Within DD-RSH-CAM with spin-orbit coupling, Rb2GeTe3O12 (R-3m) is found to have a theoretical bandgap difference (lowest direct − fundamental, DD-RSH-CAM) of 0.26 eV.

Within DD-RSH-CAM with spin-orbit coupling, ZnMg₄O₅ (C2/m) is found to have a theoretical bandgap difference (lowest direct − fundamental, DD-RSH-CAM) of 0.22 eV.

MgCa₃Te₄ (P4/mmm) was studied in DD-RSH-CAM with spin-orbit coupling, where its theoretical bandgap difference (lowest direct − fundamental, DD-RSH-CAM) equals 0.19 eV.

AgLaBaSe₃ (Cmcm) was studied in DD-RSH-CAM with spin-orbit coupling, where its theoretical bandgap difference (lowest direct − fundamental, DD-RSH-CAM) equals 0.34 eV.

Within DD-RSH-CAM with spin-orbit coupling, Zn₃LuN₃ (P6₃/mmc) is found to have a theoretical bandgap difference (lowest direct − fundamental, DD-RSH-CAM) of 0.00 eV.

Be₂ZnS₃ (Fdd2) was studied in DD-RSH-CAM with spin-orbit coupling, where its theoretical bandgap difference (lowest direct − fundamental, DD-RSH-CAM) equals 0.00 eV.

Within DD-RSH-CAM with spin-orbit coupling, ZnCdSe₂ (P4̄m2) is found to have a theoretical bandgap difference (lowest direct − fundamental, DD-RSH-CAM) of 0.00 eV.

Within DD-RSH-CAM with spin-orbit coupling, Ca₃SbBO₃ (P6₃/mmc) is found to have a theoretical bandgap difference (lowest direct − fundamental, DD-RSH-CAM) of 0.29 eV.

As₂Se₂S (C2/m) was studied in DD-RSH-CAM with spin-orbit coupling, where its theoretical bandgap difference (lowest direct − fundamental, DD-RSH-CAM) equals 0.16 eV.

Within DD-RSH-CAM with spin-orbit coupling, InRbTe₂ (I4/mcm) is found to have a theoretical bandgap difference (lowest direct − fundamental, DD-RSH-CAM) of 0.54 eV.

Al₂Sr₃O₆ (I4/mmm) was studied in DD-RSH-CAM with spin-orbit coupling, where its theoretical bandgap difference (lowest direct − fundamental, DD-RSH-CAM) equals 0.29 eV.

Cd₄CaO₅ (P6̄m2) was studied in DD-RSH-CAM with spin-orbit coupling, where its theoretical bandgap difference (lowest direct − fundamental, DD-RSH-CAM) equals 0.45 eV.

Li2TeS3 (P21/c) was studied in DD-RSH-CAM with spin-orbit coupling, where its theoretical bandgap difference (lowest direct − fundamental, DD-RSH-CAM) equals 0.04 eV.

Within DD-RSH-CAM with spin-orbit coupling, GaHg₂AgS₄ (I4̄2m) is found to have a theoretical bandgap difference (lowest direct − fundamental, DD-RSH-CAM) of 0.00 eV.

Pb₃O₄ (P4₂/mbc) was studied in DD-RSH-CAM with spin-orbit coupling, where its theoretical bandgap difference (lowest direct − fundamental, DD-RSH-CAM) equals 0.03 eV.

tetragonal SiS2 (I-42d) was studied in DD-RSH-CAM, where its theoretical bandgap difference (lowest direct − fundamental, DD-RSH-CAM) equals 0.00 eV.

Within DD-RSH-CAM with spin-orbit coupling, AgTlSe (Pnma) is found to have a theoretical bandgap difference (lowest direct − fundamental, DD-RSH-CAM) of 0.21 eV.

Bi₂Ca₄O (I4/mmm) was studied in DD-RSH-CAM with spin-orbit coupling, where its theoretical bandgap difference (lowest direct − fundamental, DD-RSH-CAM) equals 0.34 eV.

Within DD-RSH-CAM with spin-orbit coupling, ScRhTe (F-43m) is found to have a theoretical bandgap difference (lowest direct − fundamental, DD-RSH-CAM) of 0.00 eV.

Within DD-RSH-CAM with spin-orbit coupling, kyawthuite (BiSbO₄) is found to have a theoretical bandgap difference (lowest direct − fundamental, DD-RSH-CAM) of 0.24 eV.

CdMg₃Se₄ (P4̄3m) was studied in DD-RSH-CAM with spin-orbit coupling, where its theoretical bandgap difference (lowest direct − fundamental, DD-RSH-CAM) equals 0.00 eV.

Within DD-RSH-CAM with spin-orbit coupling, TaBi₃O₇ (C222₁) is found to have a theoretical bandgap difference (lowest direct − fundamental, DD-RSH-CAM) of 0.11 eV.

Ag4SiO4 (P42/n) was studied in DD-RSH-CAM with spin-orbit coupling, where its theoretical bandgap difference (lowest direct − fundamental, DD-RSH-CAM) equals 0.54 eV.

ZnMg₂O₃ (P3̄m1) was studied in DD-RSH-CAM with spin-orbit coupling, where its theoretical bandgap difference (lowest direct − fundamental, DD-RSH-CAM) equals 0.15 eV.